crystal; space group; theory; shear modulus [GPa]; Young's modulus [GPa]
TiV6Mo3; P21/m, monoclinic; DFT-r2SCAN; 53; 145
Ca2Cu2Ga; Immm, orthorhombic; DFT-r2SCAN; 29; 74
Sr3Pt2Ga; Cmcm, orthorhombic; DFT-r2SCAN; 21; 53
LaPdSn; P63/mmc, hexagonal; DFT-r2SCAN; 17; 48